HfZr$_{5}$N$_{6}$ in C2/m, no. 12, neutral missing Zr atom (site 2 of 3), 24-atom supercell
functional: DFT-PBEsol
density of states N(E) averaged over approximately E$_{F}$ ± 0.4 eV: 0.258 states/eV per atom

S-MgCuAl$_{2}$, neutral H interstitial, 32-atom supercell
functional: DFT-PBEsol
density of states N(E) averaged over approximately E$_{F}$ ± 0.4 eV: 0.261 states/eV per atom

Hf2ZrTiSi4 in Pm, neutral Hf vacancy (site 1 of 2), 32-atom cell
functional: DFT-PBE
density of states N(E) averaged over approximately E$_{F}$ ± 0.4 eV: 0.401 states/eV per atom

Ba$_{5}$Sn$_{3}$ in Fmmm, no. 69, In at the Sn position (8-fold site), 1/12 substitution
functional: DFT-PBE
density of states N(E) averaged over approximately E$_{F}$ ± 0.4 eV: 0.672 states/eV per atom

Au$_{4}$In$_{7}$Bi in Amm2, no. 38, Sn at the In position (site 5 of 5), dopant: Sn, 14.3%
functional: DFT-PBE
density of states N(E) averaged over approximately E$_{F}$ ± 0.4 eV: 0.353 states/eV per atom

MgY$_{2}$Ge$_{2}$ in P4/mbm, no. 127, Lu at the Y position, 1/12 substitution
functional: DFT-PBEsol
density of states N(E) averaged over approximately E$_{F}$ ± 0.4 eV: 0.319 states/eV per atom

FeNiAl2 in Fm-3m
functional: DFT-PBE
density of states N(E) averaged over approximately E$_{F}$ ± 0.4 eV: 0.542 states/eV per atom
near-E$_{F}$ spin polarization: 11.95 %
maximum spin magnetic moment on a single atom: 0.318 μB

GaBi in P4/nmm, no. 129
functional: DFT-PBE
density of states N(E) averaged over approximately E$_{F}$ ± 0.4 eV: 0.374 states/eV per atom

PdPtSn$_{8}$ in C222, no. 21
functional: LAK
remark: doubtful
density of states N(E) averaged over approximately E$_{F}$ ± 0.4 eV: 0.365 states/eV per atom

Sr$_{2}$Co$_{2}$O$_{5}$ in P4/mmm, no. 123
functional: WC
remark: doubtful
density of states N(E) averaged over approximately E$_{F}$ ± 0.4 eV: 0.556 states/eV per atom
near-E$_{F}$ spin polarization: -84.24 %

PdNi$_{3}$ in P4/mmm, no. 123
functional: DFT (LDA)
density of states N(E) averaged over approximately E$_{F}$ ± 0.4 eV: 1.633 states/eV per atom
maximum spin magnetic moment on a single atom: 0.710 μB

Hf$_{2}$ZrTi$_{2}$N$_{5}$ in C2/m, no. 12
functional: RPBE
density of states N(E) averaged over approximately E$_{F}$ ± 0.4 eV: 0.392 states/eV per atom

B2 MnZn
functional: DFT-PBE
density of states N(E) averaged over approximately E$_{F}$ ± 0.4 eV: 0.596 states/eV per atom
maximum spin magnetic moment on a single atom: 3.338 μB
expt.: Mn0.50Zn0.50 (alloy, β1, CsCl type, Pm-3m): ordered moment = 3.4 μB (for Mn, canted, total Mn moment, neutron diffraction)

CrTaO$_{4}$ in Cmmm, no. 65, neutral Cr-on-Ta antisite defect, 24-atom supercell
functional: DFT-PBEsol
density of states N(E) averaged over approximately E$_{F}$ ± 0.4 eV: 0.227 states/eV per atom
near-E$_{F}$ spin polarization: 99.72 %
cell spin magnetic moment: 13 μB
maximum spin magnetic moment on a single atom: 2.545 μB

ordered TiSe$_{1.5}$Te$_{0.5}$ in P3m1, no. 156, I at the Se position (site 3 of 3), 1/12 substitution
functional: DFT (LDA)
remark: doubtful
density of states N(E) averaged over approximately E$_{F}$ ± 0.4 eV: 0.635 states/eV per atom

NbReSi$_{4}$ in C2/m, no. 12, neutral Re-on-Nb antisite defect, 36-atom supercell
functional: DFT-PBE
density of states N(E) averaged over approximately E$_{F}$ ± 0.4 eV: 0.229 states/eV per atom